We ran r2SCAN+D4 on a 2D sheet of CuAsF5 [C2/c, #15] (N = 2 layers) (remark: not the ground state) and found that its cleavage energy is 0.39 J/m^2.
When Mo substituting for Mg (4-fold site) in Mg3BN3 [P63/mmc] (1 in 24) is calculated with DSH, the calculated largest energy gap near the Fermi level is 2.738 eV, the calculated energy gap between occupied and unoccupied states is 2.738 eV, the net spin magnetic moment per cell is 2 μ_B and the highest spin moment of any atom is 1.491 μ_B.